formula; space group; method; formation energy [eV per atom]; measured
Zr3TiO4S4; P4mm; DFT-HSE06; -2.50; -
tetragonal Be2CuBS4; I-4, #82; DFT-r2SCAN; -0.80; -
rhombohedral Al6Zn8Cu3Sr2; R-3m, #166; DFT-PBEsol; -0.22; -
tetragonal TiScN2; P4/mmm, #123; DFT-r2SCAN; -2.03; -
CaTm5MgS8; Immm; DFT-r2SCAN; -2.25; -
monoclinic Al2Lu4O9; -; DFT-r2SCAN; -3.66; -
rhombohedral Ru2Ni2La2PbSrO12; R3, #146; DFT-r2SCAN; -2.09; -
cubic Sc3LuO6; Ia-3, #206; PBE0; -3.72; -
tetragonal Bi2SnMg; I-42d, #122; DFT-r2SCAN; -0.06; -
alpha-MoHg2O4; -; DFT-HSE06; -1.24; -
cubic ZnTe; F-43m, #216; r2SCAN+rVV10; -0.53; formation enthalpy -117.57 kJ/mol
orthorhombic CsB2AsO6; Pna21, #33; DFT-r2SCAN; -2.12; -
Mn4Fe; P213; DFT-r2SCAN; 0.05; -
trigonal AuNi2Sc3SiSb2; P3m1, #156; DFT-r2SCAN; -0.90; -
monoclinic ordered CaLaTa0.5Nb0.5VO6; Pc, #7; r2SCAN+U; -3.29; -
rhombohedral V3Hf2TlO12; R-3c, #167; DFT-r2SCAN; -2.86; -